| Compound | Case | Theory | Hf 5d share of the extra electron's orbital in the relaxed anion [%] | Hf 6s share of the extra electron's orbital in the relaxed anion [%] | Share of the extra electron's orbital in the relaxed anion that lies outside the free atoms' occupied shells [%] | Root-mean-square radius of the extra electron's orbital in the relaxed anion [Å] |
|---|---|---|---|---|---|---|
| gaseous HfCl3(O2CH) | name: trichloro(formato)hafnium | ωB97M-V//ωB97X-D3(BJ) | 69 | 20 | 8 | 1.6 |